ωB97M-V//ωB97X-D3(BJ) predicts that the gas-phase dissociation RhCp(C2H4)2⁻ → RhCp(C2H4)⁻ + C2H4 (remark: not checked against measurements; the ion is at best metastable) has an energy of dissociation at 0 K of 0.43 eV.
scalar-relativistic ωB97M-V gives an isolated neutral Ne–Si atom pair (lowest potential curve found, separated-atom asymptote set to zero) (remark: not checked against measurements) a pair interaction energy at an interatomic distance of 2.4 Å of 0.117 eV, a pair interaction energy at an interatomic distance of 2.6 Å of 0.039 eV and a pair interaction energy at an interatomic distance of 2.8 Å of 0.004 eV.